Task: estimate the HSE06 result for the calcium mercury bromide Ca2HgBr6 (C2/m).
Answer: calculated energy band gap of an isolated layer 3.52 eV

Q: What does HSE06 give for BrCoF (C2/m)?
A: The calculated energy band gap of an isolated layer is 3.70 eV.

Q: What does HSE06 give for InSiTe3 (C2/m)?
A: The calculated energy band gap of an isolated layer is 1.47 eV.

Task: estimate the HSE06 result for Cl2Se2Th (C2/m).
Answer: calculated energy band gap of an isolated layer 2.94 eV

Task: estimate the HSE06 result for GeMgSe3 (P21/m).
Answer: calculated energy band gap of an isolated layer 1.67 eV

Task: estimate the HSE06 result for RbFe2I8 (C2/m).
Answer: calculated energy band gap of an isolated layer 1.36 eV

Q: What does HSE06 give for BiInSn2Se5 (Cmc21)?
A: The calculated energy band gap of an isolated layer is 1.80 eV.

Q: What does r2SCAN+rVV10 give for CTe5V4 (C2/m)?
A: The calculated energy band gap of an isolated layer is 0.00 eV.

Task: estimate the r2SCAN+rVV10 result for NaSCN·2H2O (P-1).
Answer: calculated energy band gap of an isolated layer 4.71 eV and calculated Eg,dir (monolayer) 4.71 eV

Task: estimate the HSE06 result for Br6Cl2Fe2Hg (P-3).
Answer: calculated energy band gap of an isolated layer 2.59 eV

Task: estimate the HSE06 result for PtTiF6 (C2/m).
Answer: calculated energy band gap of an isolated layer 3.36 eV

Q: What does HSE06 give for the aluminum selenide AlSe (R3m)?
A: The calculated energy band gap of an isolated layer is 2.68 eV.

Q: What does HSE06 give for Cu2TeBr8 (C2/m)?
A: The calculated energy band gap of an isolated layer is 1.05 eV.

Q: What does HSE06 give for ClCu2H3O3 (P21/m)?
A: The calculated energy band gap of an isolated layer is 3.41 eV.

Q: What does HSE06 give for the manganese tin iodide MnSnI4 (C2/m)?
A: The calculated energy band gap of an isolated layer is 2.89 eV.

Q: What does HSE06 give for FNNi (P-3m1)?
A: The calculated energy band gap of an isolated layer is 1.22 eV.